Ho1 K2 Pm1 Te4 (P2/m) was studied in HSE06 (remark: 4f levels left out), where its computed min. direct gap equals 1.86 eV, its computed electronic band gap E$_{g}$ with SOC included equals 1.56 eV and its computed E$_{g}$^dir (with SOC) equals 1.56 eV.
Within r²SCAN, Ga1 La2 Sn2 (C2/m) is found to have a ⟨V$_{Bader}$⟩(La) of 25.5 Å3, a ⟨V$_{Bader}$⟩(Ga) of 24.2 Å3 and a ⟨V$_{Bader}$⟩(Sn) of 35.8 Å3.
Al4 Cu3 Sr2 Zn1 (P$\bar{4}$m2) was studied in r²SCAN, where its imaginary part of the interband dielectric function at 3 eV equals 5.0 and its imaginary part of the interband dielectric function at 5 eV equals 4.8.
Cu15 La2 Mn2 (R$\bar{3}$m) was studied in r²SCAN, where its volume per atom equals 14.3 A^3/atom.